V_Si near the interface of SiO$_{2}$ on strain-relaxed Si$_{0.25}$Ge$_{0.75}$(001) (8.0 Å into the Si0.25Ge0.75 from interface 1, at a site bonded to 3 Ge + 1 Si) was studied in HISS (remark: one site in one model; includes a wider rearrangement of the stack; not converged with the cell's size; the same calculation in HSE06 missed its lab check), where its energy of the 0/-1 transition level relative to the valence-band edge of Si$_{0.25}$Ge$_{0.75}$ equals 0.39 eV, its energy of the -1/-2 transition level relative to the valence-band edge of Si$_{0.25}$Ge$_{0.75}$ equals 0.66 eV and its energy of the -2/-3 transition level relative to the valence-band edge of Si$_{0.25}$Ge$_{0.75}$ equals 1.04 eV.